Crystal; Symmetry; System; Method; Remark; Result; lab value
titanium tantalum selenide (TiTa2Se4); C2/m; -; BEEF-vdW; -; "average DOS within approximately ±0.2 eV of the Fermi level 0.517 states/eV per atom; spin polarization near the Fermi level 36.53 %; highest spin magnetic moment among all atomic sites 1.003 μ_B"; -
AlB4N5; I-4; -3% uniaxial strain along [001]; HSE06 hybrid DFT; -; "cell parameter a 5.968 angstrom; c 3.665 angstrom; mass density 3.568 g/cm3; mean distance to the closest neighbouring atom 1.588 angstrom; minimum distance from N to its nearest neighbors 1.559 angstrom; d_max from N to its first coordination shell 1.603 angstrom"; -
ScGa3Al3Sb7; R3m; -; PET-OMat-S+D3(BJ) (machine-learned potential); -; volume 29.7 Å^3/atom; -
HfCr2N; Immm; -; PET-OMat-S (machine-learned potential); -; bulk modulus 140 GPa; -
barium zirconium nitride (Ba2Zr2N5); P4/mmm; -; r2SCAN meta-GGA; -; volume 17.7 Å^3/atom; -
CSe2 (carbon diselenide); R-3c; 1 GPa; LC-ωPBE; -; theoretical minimum direct band gap 7.754 eV; -
Pb2Ca2SbBiSe; I4mm; -; HSE06 hybrid DFT; -; E_form -0.65 eV/atom; -
magnesium niobium selenide (Mg3Nb2Se8); C2/m; -; r2SCAN meta-GGA; -; volume 25.6 Å^3/atom; -
KClF6; R-3m; +1.6% biaxial strain in the (11-20) plane; DFT (PBEsol); doubtful; hole conductivity effective mass (directional harmonic mean) 4.508 m_0; -
CePt4In intermetallic; F-43m; -; OFR2; -; theoretical energy gap 0.00 eV; band gap 0 eV (cubic, a metal, no gap)
H6InGaN2F6; Cm; -1% biaxial strain in the (001) plane; mBJ; -; electron band mass 0.69 m_0; -
A15 Cr3Pt; Pm-3n; -; r2SCAN meta-GGA; -; "cell parameter a 4.629 angstrom; mass density 11.75 g/cm3; mean distance to the closest neighbouring atom 2.383 angstrom; minimum distance from Pt to its nearest neighbors 2.588 angstrom; d_max from Pt to its first coordination shell 2.588 angstrom"; a = 4.706 Å (A15)